Simulation summary

Crystal; Symmetry; Functional; Heat of formation [eV per atom]
magnesium palladium antimonide Mg4Pd5Sb4; P-43m, cubic; r2SCAN+rVV10; -0.63